[DFT-r2SCAN] La2CuNiSb2 (space group P-6m2): enthalpy of formation = -0.94 eV per atom